Calculated properties

InSc3N4 (space group Pmm2)
functional: DFT-PBE
volume: 13.9 Å³/atom

Hf6S10TeSe, 2D sheet, ε_biax = +3% in plane
functional: DFT-PBE
mean in-plane stress, positive in tension: 2.400 N/m